According to DFT-r2SCAN, HfTi3P4 (P3m1, trigonal) has a 5d-projected local density of states at the Fermi level per eV per hafnium atom of 0.42, a 3d-projected local density of states at the Fermi level per eV per titanium atom of 0.74 and a 3p-projected local density of states at the Fermi level per eV per phosphorus atom of 0.040.
According to DFT-r2SCAN, YNb2Pd9 (I4/mmm, tetragonal) has a 4d-projected local density of states at the Fermi level per eV per yttrium atom of 0.23, a 4d-projected local density of states at the Fermi level per eV per niobium atom of 0.73 and a 4d-projected local density of states at the Fermi level per eV per palladium atom of 0.13.